First-principles data

compound & symmetry & case & functional & result \\
\hline
cubic MnS$_2$ (manganese disulphide) & Pa$\bar{3}$ & (001) slab, slab thickness = 5.5 Å & DFT (PBE) & average distance from each atom to its closest neighbor 2.247 Å; height difference between the highest and lowest nuclei in the film 4.349 Å; minimum nearest-neighbour distance 2.237 Å \\
ZnSnSb2 & I-42d & (110) surface, 8.9 Å film & r2SCAN meta-GGA & average distance from each atom to its closest neighbor 2.681 Å; height difference between the highest and lowest nuclei in the film 7.294 Å; minimum nearest-neighbour distance 2.612 Å \\
monoclinic Co$_2$CuAl(001) surface & C2/c & slab thickness = 8.3 Å & DFT (PBEsol) & average distance from each atom to its closest neighbor 2.408 Å; height difference between the highest and lowest nuclei in the film 6.726 Å; minimum nearest-neighbour distance 2.347 Å \\
cubic AuLiGa(110) surface & F$\bar{4}$3m & slab thickness = 10.6 Å & DFT (PBEsol) & average distance from each atom to its closest neighbor 2.548 Å; height difference between the highest and lowest nuclei in the film 9.074 Å; minimum nearest-neighbour distance 2.493 Å \\
orthorhombic TiNbGe$_4$(110) surface & F222 & slab thickness = 6.6 Å & DFT (PBE) & average distance from each atom to its closest neighbor 2.559 Å; height difference between the highest and lowest nuclei in the film 6.266 Å; minimum nearest-neighbour distance 2.514 Å \\
PbTe & Fm-3m & (110) surface, 4.5 Å film & DFT-LDA & average distance from each atom to its closest neighbor 2.982 Å; height difference between the highest and lowest nuclei in the film 2.349 Å; minimum nearest-neighbour distance 2.982 Å \\
9R-ZnS & R3m & (11-20) surface, 3.7 Å film & DFT-LDA & average distance from each atom to its closest neighbor 2.214 Å; height difference between the highest and lowest nuclei in the film 2.226 Å; minimum nearest-neighbour distance 2.213 Å \\
cubic NiS (nickel sulphide) & Fm$\bar{3}$m & (001) slab, slab thickness = 4.7 Å & DFT (PBEsol) & average distance from each atom to its closest neighbor 2.163 Å; height difference between the highest and lowest nuclei in the film 2.812 Å; minimum nearest-neighbour distance 2.163 Å \\
trigonal SnSSe & P3m1 & sheet, N = 2 layers & PBE+D3(BJ) & average distance from each atom to its closest neighbor 2.638 Å; thickness between the outermost atoms 8.898 Å; mean spacing of neighbouring layers 5.771 Å \\
hcp Ni & P63/mmc & (0001) surface, 10.2 Å film & DFT (PBE) & average distance from each atom to its closest neighbor 2.472 Å; height difference between the highest and lowest nuclei in the film 8.116 Å; minimum nearest-neighbour distance 2.470 Å \\
NaInSe2 & R-3m & (11-20) surface, 7.9 Å film & DFT (PBEsol) & average distance from each atom to its closest neighbor 2.684 Å; height difference between the highest and lowest nuclei in the film 6.860 Å; minimum nearest-neighbour distance 2.598 Å \\
rhombohedral elemental antimony(0001) surface & R$\bar{3}$m & slab thickness = 3.7 Å & DFT (PBEsol) & average distance from each atom to its closest neighbor 2.927 Å; height difference between the highest and lowest nuclei in the film 1.538 Å; minimum nearest-neighbour distance 2.927 Å \\